First-principles data

| compound | space group | theory | CdSiPAs–CdGePAs mixing energy (Cc endmembers as reference) [meV atom⁻¹] |
|---|---|---|---|
| ordered CdSi0.5Ge0.5PAs | P1, No. 1 | SevenNet-l3i5 (machine-learned potential) | -4.185 |